Simulation summary

- wurtzite MgTe, Nb_Mg defect, site fraction 1/24: r2SCAN+D3(BJ) net spin moment of the cell 3 μB, largest spin moment on one atom 2.148 μB
- Rb₂CaNiF₆ (Fm3̄m, #225), Ca_Rb⁰ defect, 30-atom supercell: BEEF-vdW net spin moment of the cell 5 μB, largest spin moment on one atom 1.628 μB
- Ta₂VO₆ (P4₂/mnm, #136), W_Ta defect, site fraction 1/8: r²SCAN (remark: not the ground state) net spin moment of the cell 11 μB, largest spin moment on one atom 2.193 μB
- ordered Sn₀.₂₅Ge₀.₇₅O₂ (P2/m, #10), N_O defect (site 3 of 4), site fraction 1/32: BEEF-vdW net spin moment of the cell 1 μB, largest spin moment on one atom 0.602 μB
- CsNbP2O8 (C2/m), Cl substituting for O (site 3 of 3), 1 in 24: r2SCAN+rVV10 net spin moment of the cell 1 μB, largest spin moment on one atom 0.499 μB
- K2H2FeOF5 (C2/c), neutral F vacancy (site 3 of 3), 44-atom cell: GGA-PBEsol net spin moment of the cell 19 μB, largest spin moment on one atom 3.920 μB
- BaCrSeO₆ (C2, #5), V_O⁰ defect (site 3 of 3), 27-atom supercell: GGA-PBEsol net spin moment of the cell 3.999 μB, largest spin moment on one atom 1.783 μB
- LiNb₃O₈ (P1, #1), V_Nb⁰ defect (site 3 of 3), 36-atom supercell: r²SCAN net spin moment of the cell 3 μB, largest spin moment on one atom 0.769 μB
- ε-InSe (P6̄m2, #187), Cu_Se defect (site 1 of 2), site fraction 1/16: r2SCAN+rVV10 (remark: doubtful: the moment doesn't fit the electron count, so bands are partly filled on this k-mesh) net spin moment of the cell 0.778 μB, largest spin moment on one atom 0.093 μB
- ZrO2 (P42/nmc), Ru substituting for Zr, 1 in 16: vdW-DF-cx net spin moment of the cell 2 μB, largest spin moment on one atom 1.361 μB
- KGeF₂Cl (P2₁/m, #11), V_F⁰ defect, 40-atom supercell: SCAN+rVV10 net spin moment of the cell 1 μB, largest spin moment on one atom 0.295 μB
- α-MoO₃, Mn_Mo defect, with 12.5% manganese: r2SCAN+rVV10 net spin moment of the cell 1 μB, largest spin moment on one atom 0.787 μB
- ordered GaP₀.₅As₀.₅ (P4̄m2, #115), V_Ga⁰ defect (next to 4 P), 32-atom supercell: GGA-PBEsol (remark: doubtful) net spin moment of the cell 0.001 μB, largest spin moment on one atom 0.000 μB
- ordered Ga₀.₂₅Al₀.₇₅P₀.₂₅As₀.₇₅ (P3m1, #156), V_Ga⁰ defect, 32-atom supercell: MS-B86bl (remark: doubtful: the moment doesn't fit the electron count, so bands are partly filled on this k-mesh) net spin moment of the cell 1.111 μB, largest spin moment on one atom 0.228 μB
- Cr₂Pd₉Sb (P4/mmm, #123), Sb_Pd⁰ defect (site 1 of 4), 24-atom supercell: MS-PBEl (remark: doubtful) net spin moment of the cell 13.78 μB
- BeCu2Cl4 (I-42m), neutral Cl vacancy, 35-atom cell: r2SCAN+D4 net spin moment of the cell 1 μB, largest spin moment on one atom 0.147 μB
- AlPSSe₃ (P1, #1), Br_S defect, site fraction 1/8: GGA-PBEsol net spin moment of the cell 1 μB, largest spin moment on one atom 0.216 μB
- KCuS (P6₃/mmc, #194), V_K⁰ defect, 24-atom supercell: GGA-PBEsol (remark: doubtful) net spin moment of the cell 0.455 μB, largest spin moment on one atom 0.032 μB
- GeAl2O4 (Ama2), neutral Ge vacancy, 42-atom cell: r²SCAN net spin moment of the cell 0.000 μB, largest spin moment on one atom 0.176 μB
- ordered In₁.₅Al₁.₅N₂P (P1, #1), V_Al⁰ defect (site 2 of 3), 24-atom supercell: r²SCAN net spin moment of the cell 1 μB, largest spin moment on one atom 0.180 μB
- CdZn₂Te₃ (Cc, #9), Tl_Cd defect, site fraction 1/6: M08-HX net spin moment of the cell 1 μB, largest spin moment on one atom 0.241 μB
- AlBNP (R3m, #160), V_P⁰ defect, 64-atom supercell: LDA (remark: doubtful) net spin moment of the cell 0.298 μB, largest spin moment on one atom 0.034 μB
- fluorite-type AmO₂, P_O defect, site fraction 1/16: r²SCAN net spin moment of the cell 39 μB, largest spin moment on one atom 4.951 μB
- ordered BaSe₀.₂₅Te₀.₇₅ (Pmmm, #47), Bi_Te defect (site 2 of 2), site fraction 1/12: TASK net spin moment of the cell 0.980 μB, largest spin moment on one atom 0.378 μB